* SrCu<sub>2</sub>As<sub>2</sub> (space group P4/nmm, tetragonal): DFT (r2SCAN) mean atomic volume 18.6 A^3/atom
* Ru2AlGe (space group P4/mmm): DFT (r2SCAN) mean atomic volume 13.3 A^3/atom